Task: estimate the r2SCAN+rVV10 result for C15 TiCo2 (Fd-3m).
Answer: density of states within about 0.4 eV of the Fermi level 1.308 states/eV per atom

Task: estimate the r2SCAN result for hexagonal Al$_{6}$FeZn$_{2}$ (No. 189).
Answer: density of states within about 0.4 eV of the Fermi level 0.377 states/eV per atom

Q: What does rMS-RPBEl give for the $\mathrm{Sb_{Ge}}$ defect (site 3 of 4) in triclinic Ge$_{2}$Si$_{4}$Sn (No. 1) (1/8 substitution)?
A: The density of states within about 0.4 eV of the Fermi level is 0.204 states/eV per atom.

Q: What does r2SCAN give for the $\mathrm{Au_{Ru}}$ defect (site 3 of 3) in rhombohedral Mo$_{2}$Ru$_{5}$ (No. 166) (doped with 5% gold)?
A: The density of states within about 0.4 eV of the Fermi level is 1.085 states/eV per atom.

Task: estimate the PBEsol result for the $\mathrm{Sb_{Nb}}$ defect in tetragonal Ba$_{3}$Nb$_{2}$O$_{7}$ (No. 139) (1/4 substitution).
Answer: density of states within about 0.4 eV of the Fermi level 0.269 states/eV per atom

Task: estimate the LDA result for the $\mathrm{V_{Ni}}$ (q = 0) defect in tetragonal Ni$_{2}$Si$_{2}$Ti (No. 139) (25-atom simulation cell).
Answer: density of states within about 0.4 eV of the Fermi level 0.643 states/eV per atom

Task: estimate the r2SCAN+SOC result for the $\mathrm{V_{In}}$ (q = 0) defect in cubic AgAuCaIn (No. 216) (32-atom simulation cell).
Answer: density of states within about 0.4 eV of the Fermi level 0.352 states/eV per atom

Task: estimate the PBEsol result for monoclinic FeMn$_{3}$P$_{2}$ (No. 6) (remark: doubtful: it relaxed to a cell whose proportions differ from the given one's by over 8%).
Answer: density of states within about 0.4 eV of the Fermi level 0.849 states/eV per atom and largest spin moment on one atom 2.288 μB

Q: What does r2SCAN+D3(BJ)-ATM give for Ta substituting for Hf (site 2 of 3) in Hf3S4Te2 (P3m1) (1 in 12)?
A: The density of states within about 0.4 eV of the Fermi level is 0.267 states/eV per atom.

Task: estimate the r2SCAN+SOC result for the $\mathrm{Si_{Ga}}$ defect (12-fold site) in hexagonal Cu$_{4}$Ga$_{6}$Y (No. 187) (doped with 5.56% silicon).
Answer: density of states within about 0.4 eV of the Fermi level 0.298 states/eV per atom

Task: estimate the HSE06 result for Sc substituting for Zr (site 4 of 4) in Zr5Te6 (P-3m1) (1 in 15).
Answer: density of states within about 0.4 eV of the Fermi level 0.439 states/eV per atom

Q: What does r2SCAN give for the $\mathrm{Si_{Ge}}$ defect (4-fold site) in orthorhombic Ge$_{2}$LaLi (No. 62) (1/16 substitution)?
A: The density of states within about 0.4 eV of the Fermi level is 0.255 states/eV per atom.

Task: estimate the rev-vdW-DF2 result for the $\mathrm{Ta_{Zr}}$ defect (next to 6 S) in trigonal S$_{3}$Se$_{2}$TeZr$_{3}$ (No. 156) (1/12 substitution).
Answer: density of states within about 0.4 eV of the Fermi level 0.333 states/eV per atom

Q: What does r2SCAN+rVV10+SOC give for the $\mathrm{Ru_{Al}}$ (q = 0) defect in trigonal Al$_{3}$RuSn$_{2}$Y$_{3}$ (No. 157) (27-atom simulation cell)?
A: The density of states within about 0.4 eV of the Fermi level is 0.410 states/eV per atom.

Q: What does PBEsol give for the $\mathrm{Pd_{Ir}}$ defect in triclinic Ir$_{2}$Y$_{5}$ (No. 2) (1/8 substitution)?
A: The density of states within about 0.4 eV of the Fermi level is 1.026 states/eV per atom.

Q: What does rVV10+U give for Fe substituting for Ru in BaRuO3 (P63mc) (16.7% Fe) (remark: doubtful: the cells may be in different spin or electronic states, so their differences needn't come from the stated change)?
A: The density of states within about 0.4 eV of the Fermi level is 0.424 states/eV per atom, the spin polarisation near the Fermi level is 14.94 %, the net spin moment of the cell is 1.179 μB and the largest spin moment on one atom is 3.089 μB.

Task: estimate the PBEsol result for the $\mathrm{Zn_{Mg}}$ defect in cubic Ba$_{2}$MgO$_{6}$Ru (No. 225) (1/4 substitution) (remark: not the ground state).
Answer: density of states within about 0.4 eV of the Fermi level 0.418 states/eV per atom, spin polarisation near the Fermi level 53.59 %, net spin moment of the cell 7.647 μB and largest spin moment on one atom 0.993 μB

Q: What does v2-sregTM give for orthorhombic Co$_{6}$HfZn$_{5}$ (No. 65)?
A: The density of states within about 0.4 eV of the Fermi level is 1.004 states/eV per atom.

Q: What does mBEEF give for tetragonal CdPb$_{2}$SnTe$_{4}$ (No. 99)?
A: The density of states within about 0.4 eV of the Fermi level is 0.125 states/eV per atom.

Q: What does HSEsol give for Ge substituting for C (next to 3 Nb and 3 V) in V2NbTa2C5 (R-3m) (1 in 20) (remark: doubtful: the cells may differ in a second way, such as a distortion that only some of them made, so their differences needn't come from the stated change)?
A: The density of states within about 0.4 eV of the Fermi level is 0.241 states/eV per atom.

Task: estimate the HSE06 result for the $\mathrm{Lu_{Y}}$ defect in rhombohedral Sb$_{2}$ScY (No. 166) (1/7 substitution).
Answer: density of states within about 0.4 eV of the Fermi level 0.115 states/eV per atom

Task: estimate the HSE06 result for the $\mathrm{Sb_{Sn}}$ defect (site 4 of 4) in monoclinic Ag$_{9}$Cu$_{3}$Sn$_{4}$ (No. 6) (1/8 substitution).
Answer: density of states within about 0.4 eV of the Fermi level 0.237 states/eV per atom

Task: estimate the r2SCAN+rVV10 result for In substituting for Ga in Ir2ZnGa (Fm-3m) (1 in 8).
Answer: density of states within about 0.4 eV of the Fermi level 0.280 states/eV per atom

Task: estimate the r2SCAN result for cubic tin ditelluride (No. 205) (remark: doubtful: the average over energy may be far from the value at the Fermi level itself, and can even change the other way).
Answer: density of states within about 0.4 eV of the Fermi level 0.445 states/eV per atom